Simulation summary

rutile tin dioxide, Au on the Sn site (Au(Sn)), charge 0, spin 1/2, about C2h symmetry, nucleus: Sn with 6 O at 2.01 to 2.07 Å, 3.22 Å from the atom with the most spin, mean of 2 alike by HSE06 (remark: the isotropic part lacks core polarization) → smallest-magnitude ¹¹⁹Sn A-tensor principal component 130 MHz, intermediate-magnitude principal component of the tin-119 hyperfine interaction 148 MHz, tin-119 hyperfine tensor eigenvalue with the largest absolute value 150 MHz